Computed values

| Compound | Space group | System | Functional | Remark | Result | lab value |
|---|---|---|---|---|---|---|
| HfZrN | Cmmm | - | DFT (PBEsol) | - | lowest q = 0 optical phonon frequency ν_opt (minus sign if imaginary) 28.79 cm^-1 | - |
| TaSiC2(11-20) slab | P3m1 | 8.0 Å thick film | DFT (PBEsol) | - | average nearest-neighbour interatomic distance 1.907 Å; film thickness measured between the outermost atomic centers 6.642 Å; shortest interatomic contact 1.807 Å | - |
| MgPbSeTe | R3m | - | HSE06@PBE | - | computed lowest direct bandgap 1.418 eV | - |
| MgZnSiGeO6 | R3 | - | SevenNet-0 (machine-learned potential) | - | mean atomic volume 9.7 Å^3/atom | - |
| W2Mo(001) slab | I4/mmm | 18.9 Å thick film | PET-OMat-S (machine-learned potential) | - | γ_surf 3.90 J m-2 | - |
| TaNbWS6 | Cm | - | PBE+D3(BJ) | - | cell parameter a 15.16 Å; lattice constant b 3.251 Å; c-axis lattice parameter 7.015 Å; density 6.614 g/cm³; average nearest-neighbour interatomic distance 2.435 Å; conventional-cell β 109.2 degrees | - |
| CdZn3S2Se2 | P3m1 | - | HSE06@PBE | - | computed largest gap near EF 1.749 eV; computed highest occupied to lowest unoccupied eigenvalue gap 1.749 eV | - |
| TiMo | Cmmm | (100) surface, 11.1 Å film | PBE+rVV10L | doubtful: it includes the strain energy of another functional's geometry | γ_surf 2.75 J m-2 | - |
| Pb2SSe | P4/nmm | neutral antisite sulfur on the selenium sublattice, supercell size: 32 atoms, reference: pure elements | DFT (PBEsol) | - | energy of formation -0.03 eV | - |
| LaCu2Ge2(100) slab | I4/mmm | 8.4 Å thick film | DFT (PBE) | doubtful: it includes the strain energy of another functional's geometry | γ_surf 1.25 J m-2 | - |
| Ga2TeSe | P3m1 | free-standing 2D crystal, 4-layer | PBE+D4 | - | conduction-band effective mass 0.13 m_e | - |
| B1 aluminum arsenide(001) slab | - | 8.0 Å thick film | PBE+D3(BJ) | - | mean density of states in a window of roughly ±0.2 eV centred on EF 0.542 states/eV per atom | - |
| lithium antimonide (Li3Sb) | P6_3/mmc | (11-20) face, 4.6 Å thick film | HSE06@PBE | - | VBM depth below vacuum 3.74 eV | Li3Sb (α, Na3As type, P63/mmc): ionisation energy = 3.9 eV (photoemissive threshold) |
| TaNbO5 | Pm | neutral tantalum monovacancy, 28-atom host supercell | DFT (PBE) | doubtful: the moment doesn't fit the electron count, so bands are partly filled on this k-mesh | net spin magnetization integrated over the cell 4.592 μB; maximum site-projected spin moment 0.871 μB | - |
| L10 AuCu | P4/mmm | (110) surface, 12.0 Å film | DFT (PBEsol) | - | γ_surf 1.45 J m-2 | - |
| GaAl4Sb5 | R3m | (11-20) surface, 4.4 Å film | DFT-LDA | - | electron affinity χ 3.74 eV | - |